| crystal | space group | case | theory | remark | γ_surf [J/m²] |
|---|---|---|---|---|---|
| zirconium titanium silicide ZrTiSi₄ | P1̄ | (010) face, 5.0 Å thick film | DFT (r2SCAN) | - | 1.57 |
| WPd₈ intermetallic | I4/mmm | (100) face, 8.2 Å thick film | SG4 | doubtful: it includes the strain energy of another functional's geometry | 2.15 |